Bi2CuSbO6 in P21/c, Sn_Bi by r2SCAN with HSE06 band edges → transition level above valence band (+1/-1) 1.47 eV, transition level below conduction band (+1/-1) 1.41 eV
AgMg2AlTe4 in I-42m, Sr_Ag by r2SCAN+rVV10 with HSE06 band edges → transition level above valence band (+1/-1) 2.37 eV, transition level below conduction band (+1/-1) 0.31 eV
CsTa3O6(SeO3)2 in P-3m1, Cl on O's site, site 6i at 0.49 0.51 0.82 by HSE06 hybrid DFT → transition level above valence band (+1/0) 3.19 eV, transition level below conduction band (+1/0) 0.96 eV, transition level above valence band (0/-1) 3.25 eV, transition level below conduction band (0/-1) 0.90 eV
AsO2 in Pnma, H_i by HSE06 hybrid DFT → transition level above valence band (+1/-1) 3.07 eV, transition level below conduction band (+1/-1) 2.46 eV